Calculated properties

PBEsol run on Ag1 Al5 Ga2 (Fmmm) finished: volume per atom = 16.5 Å3/atom
PET-OMat-S (machine-learned potential) run on Br5 Ca1 Cl1 Pb2 (Cm) finished: volume per atom = 35.2 Å3/atom
PBEsol run on Al1 Cu1 Ge2 O6 (R3), at 8 GPa finished: volume per atom = 9.1 Å3/atom
r2SCAN run on Sr3AsBr3 (Pm-3m) finished: volume per atom = 34.9 Å3/atom